First-principles data

compound	space group	experiment	functional	result
SrCoCuGe2	I-4m2	-	r²SCAN	density 6.477 g/cm³; mean distance to the nearest neighbour 2.594 Å; lattice constant a 4.187 Å; lattice constant c 10.40 Å; mean distance from the Co site to its 4 nearest neighbours 2.427 Å
VIr2	Cmcm	-	r²SCAN	density 17.49 g/cm³; mean distance to the nearest neighbour 2.651 Å; lattice constant a 2.735 Å; lattice constant b 13.99 Å; lattice constant c 4.322 Å; mean distance from the V site to its 12 nearest neighbours 2.691 Å
ZnHg2STe2	P3m1	-	GGA-PBEsol	density 7.123 g/cm³; mean distance to the nearest neighbour 2.626 Å; lattice constant a 4.337 Å; lattice constant c 10.79 Å; mean distance from the Zn site to its 4 nearest neighbours 2.573 Å
Rh4AuMg3	P4/mmm	-	r²SCAN	density 9.449 g/cm³; mean distance to the nearest neighbour 2.676 Å; lattice constant a 4.391 Å; lattice constant c 6.210 Å; mean distance from the Mg site to its 8 nearest neighbours 2.680 Å
Fe3PdTe8	C2/m	-	GGA-PBEsol	density 7.977 g/cm³; mean distance to the nearest neighbour 2.546 Å; lattice constant a 10.95 Å; lattice constant b 7.537 Å; lattice constant c 8.504 Å; β of the conventional cell 129.8 °
Zr2N2O	I4/mmm	-	GGA-PBEsol	density 4.283 g/cm³; mean distance to the nearest neighbour 2.035 Å; lattice constant a 3.991 Å; lattice constant c 11.02 Å; mean distance from the Zr site to its 4 nearest neighbours 2.101 Å
Co2NiPd	P21/m	-	GGA-PBEsol	density 10.12 g/cm³; mean distance to the nearest neighbour 2.465 Å; lattice constant a 4.416 Å; lattice constant b 2.561 Å; lattice constant c 8.355 Å; β of the conventional cell 100.7 °
HgZnTe2	P63mc	-	GGA-PBEsol	density 6.935 g/cm³; mean distance to the nearest neighbour 2.680 Å; lattice constant a 4.444 Å; lattice constant c 14.59 Å; mean distance from the Te site to its 4 nearest neighbours 2.729 Å
NiPt6In	P4/mmm	-	GGA-PBEsol	density 18.68 g/cm³; mean distance to the nearest neighbour 2.714 Å; lattice constant a 3.914 Å; lattice constant c 7.800 Å; mean distance from the Ni site to its 12 nearest neighbours 2.720 Å
Zr2CrHf2Mn	Cmcm	-	GGA-PBEsol	density 9.951 g/cm³; mean distance to the nearest neighbour 2.634 Å; lattice constant a 5.900 Å; lattice constant b 8.537 Å; lattice constant c 8.566 Å; mean distance from the Hf site to its 12 nearest neighbours 2.920 Å
Co9AuSn2	P-3m1	-	GGA-PBEsol	density 10.70 g/cm³; mean distance to the nearest neighbour 2.495 Å; lattice constant a 4.116 Å; lattice constant c 10.20 Å; mean distance from the Co site to its first shell of neighbours 2.634 Å
InVO4	I41/a	InVO4 (phase not stated): density = 4.61 g/cm³ (crystalline phase)	r²SCAN	density 5.781 g/cm³; mean distance to the nearest neighbour 1.816 Å; lattice constant a 4.910 Å; lattice constant c 10.95 Å; mean distance from the In site to its 8 nearest neighbours 2.285 Å
TaMoAsSb	Imm2	-	r²SCAN	density 10.50 g/cm³; mean distance to the nearest neighbour 2.640 Å; lattice constant a 3.467 Å; lattice constant b 3.557 Å; lattice constant c 12.15 Å; mean distance from the Sb site to its 6 nearest neighbours 2.763 Å
CoCu3Al6	P3m1	-	r²SCAN	density 4.818 g/cm³; mean distance to the nearest neighbour 2.420 Å; lattice constant a 4.081 Å; lattice constant c 9.830 Å; mean distance from the Co site to its 11 nearest neighbours 2.535 Å
LuZrInAl	P4mm	-	r²SCAN	density 7.835 g/cm³; mean distance to the nearest neighbour 3.044 Å; lattice constant a 3.148 Å; lattice constant c 8.723 Å; mean distance from the Lu site to its 12 nearest neighbours 3.156 Å
HfFeRhIn	P-42m	-	r²SCAN	density 11.95 g/cm³; mean distance to the nearest neighbour 2.718 Å; lattice constant a 6.311 Å; lattice constant c 6.311 Å
Zr2In	Cmcm	-	GGA-PBEsol	density 7.577 g/cm³; mean distance to the nearest neighbour 3.042 Å; lattice constant a 3.264 Å; lattice constant b 15.64 Å; lattice constant c 5.105 Å; mean distance from the Zr site to its 12 nearest neighbours 3.142 Å
C6H4Se4	P21/c	-	HSE06+D3	density 2.889 g/cm³; mean distance to the nearest neighbour 1.346 Å; lattice constant a 14.29 Å; lattice constant b 4.238 Å; lattice constant c 18.47 Å; β of the conventional cell 126.3 °
Ti3VPt2Si3	P3m1	-	r²SCAN	density 7.278 g/cm³; mean distance to the nearest neighbour 2.494 Å; lattice constant a 4.000 Å; lattice constant c 11.02 Å; mean distance from the V site to its 8 nearest neighbours 2.573 Å
silicon arsenide (SiAs)	R3m	SiAs (C2/m): density = 3.76 g/cm³	r2SCAN+D3(BJ)	density 3.778 g/cm³; mean distance to the nearest neighbour 2.358 Å; lattice constant a 3.656 Å; lattice constant c 23.46 Å; mean distance from the As site to its 3 nearest neighbours 2.371 Å
Co2Ga2S5	P6_3/mmc	-	r2SCAN+rVV10	density 4.395 g/cm³; mean distance to the nearest neighbour 2.279 Å; lattice constant a 3.555 Å; lattice constant c 28.83 Å; mean distance from the Co site to its 7 nearest neighbours 2.405 Å
In4GeO3	I4/mmm	-	r²SCAN	density 7.244 g/cm³; mean distance to the nearest neighbour 2.382 Å; lattice constant a 5.222 Å; lattice constant c 9.749 Å; mean distance from the O site to its 6 nearest neighbours 2.534 Å
HfAlPd6	P4/mmm	-	r²SCAN	density 11.55 g/cm³; mean distance to the nearest neighbour 2.744 Å; lattice constant a 3.946 Å; lattice constant c 15.58 Å; mean distance from the Al site to its 12 nearest neighbours 2.758 Å
Ti3Ru2Cu	P-3m1	-	r²SCAN	density 7.857 g/cm³; mean distance to the nearest neighbour 2.646 Å; lattice constant a 4.338 Å; lattice constant c 5.309 Å; mean distance from the Ru site to its 14 nearest neighbours 2.834 Å